Simulation summary

AgMg2Ni (Fm-3m, cubic) / HSE06 hybrid DFT / DOS near E_F (about ±0.2 eV) 0.325 states/eV per atom / mean carrier speed at the Fermi energy 10.76 10⁵ m/s
AgAl5 (C2/m) / r²SCAN+rVV10 / DOS near E_F (about ±0.2 eV) 0.352 states/eV per atom
Ca2Pd2Zn (Immm, orthorhombic) / SCAN+rVV10 / DOS near E_F (about ±0.2 eV) 0.373 states/eV per atom
Nb2WB6 (R-3m) / r2SCAN meta-GGA / DOS near E_F (about ±0.2 eV) 0.395 states/eV per atom